r2SCAN+rVV10 predicts that orthorhombic CaPb2O2Br2 [Pnma, no. 62] has an E_form of -1.72 eV per atom.
DFT (r2SCAN) predicts that monoclinic Na2BaGeSb2(PO4)6 [C2/m, no. 12] has an E_form of -2.27 eV per atom.